Simulation summary

Calculations on Cd₂SeSnTe₂ in Imm2 with SevenNet-0 (machine-learned potential) yield a polycrystalline shear modulus in the Voigt-Reuss-Hill approximation of 16.33 GPa, a Young's modulus (Voigt–Reuss–Hill average) of 43.63 GPa, a ν (Hill average) of 0.336, a polycrystalline P-wave velocity of 3.157 km/s, a S-wave velocity of the polycrystalline material of 1.571 km/s and an elastic-constant Debye temperature T_D of 172.1 K.